At the B2GP-PLYP-D3(BJ)//ωB97X-D3(BJ) level, the gas-phase reaction e + Ru(C4H6)(CO)3 → CO⁺ + Ru(C4H6)(CO)2 + 2e (ligand: butadiene) (remark: not checked against measurements) shows a minimum energy thermochemically required for the reaction at 0 K of 15.86 eV.